Simulation summary

| Formula | Symmetry | Case | Method | Remark | Isotropic ⁷Li hyperfine coupling a [MHz] | Axial ⁷Li hyperfine coupling b (A∥ = a + 2b) [MHz] | Quadrupole coupling eQVzz/h of ⁷Li [MHz] | Net spin on the atom (in its Voronoi cell) [electrons] |
|---|---|---|---|---|---|---|---|---|
| beta-Ga2O3 | C2/m | Li on Ga's site, charge +1, spin 3/2, on the Ga site with 4 O at a mean 1.84 Å, about Cs symmetry, nucleus: Li with 4 O at 1.81 to 1.93 Å, part of the defect, 1.93 Å from the atom with the most spin | r²SCAN on HSE06 geometries | the ground state is unsure | -3.22 | -0.61 | 0.17 | -0.011 |